Compound, Space group, Case, Theory, Remark, Electron work function [eV]
TiRh4Al5, P4/mmm, "(110) surface, 8.3 Å film", hybrid DFT (HSE06), -, 4.6
Y₃C (010), Immm, 7.4 Å thick film, r2SCAN+SOC, -, 2.6
TiIr₃ (101̄0), P6₃/mmc, 9.5 Å thick film, hybrid DFT (HSE06), -, 4.3
Cu3Si, -, "(0001) film, about 8 Å thick", hybrid DFT (HSE06), "doubtful: the k-mesh, or the interpolation on it, may be too coarse", 4.7
CaNiAl, Pbcm, "(010) surface, 11.2 Å film", vdW-DF2, -, 3.5
AuSn₄Sb (001), C2/c, 11.8 Å thick film, HISS, -, 4.3
Pd₂Au₂Al (101), I4/mmm, 8.6 Å thick film, r2SCAN+SOC, -, 4.6
MgIrZn₂ (100), I4/mmm, 5.7 Å thick film, hybrid DFT (HSE06), -, 4.4